{"compound": "Ga7As4Sb3", "space_group": "R3m", "system": "at a pressure of 2 GPa", "method": "r2SCAN", "lowest optical-branch frequency at the BZ center (negative for an imaginary mode) [cm⁻¹]": 30.98}
{"compound": "Cd3GeN", "space_group": "Pm-3m", "method": "r2SCAN", "lowest optical-branch frequency at the BZ center (negative for an imaginary mode) [cm⁻¹]": -36.14}
{"compound": "CdIn4P4Se", "space_group": "R3m", "method": "MACE-MPA-0 (machine-learned potential)", "lowest optical-branch frequency at the BZ center (negative for an imaginary mode) [cm⁻¹]": 30.17}
{"compound": "tellurium(IV) oxide", "space_group": "Pmc21", "method": "HSE06+D3(BJ)", "lowest optical-branch frequency at the BZ center (negative for an imaginary mode) [cm⁻¹]": -46.19}
{"compound": "NbRu2Al", "space_group": "Fm-3m", "system": "+1.5% (001) biaxial strain", "method": "rev-vdW-DF2", "lowest optical-branch frequency at the BZ center (negative for an imaginary mode) [cm⁻¹]": 189.3}
{"compound": "MgSnBi2", "space_group": "I-42d", "method": "PET-OMAD-S (machine-learned potential)", "lowest optical-branch frequency at the BZ center (negative for an imaginary mode) [cm⁻¹]": 24.04}
{"compound": "Ca4Mn4Sn3Ge", "space_group": "I4mm", "system": "on the lattice of Sr4Mn4Sn3Ge", "method": "r2SCAN", "lowest optical-branch frequency at the BZ center (negative for an imaginary mode) [cm⁻¹]": 61.24}
{"compound": "Ga3Al2AsSb4", "space_group": "Imm2", "system": "under uniaxial strain of +1.5% in the [010] direction", "method": "PET-OMat-S (machine-learned potential)", "lowest optical-branch frequency at the BZ center (negative for an imaginary mode) [cm⁻¹]": 45.21}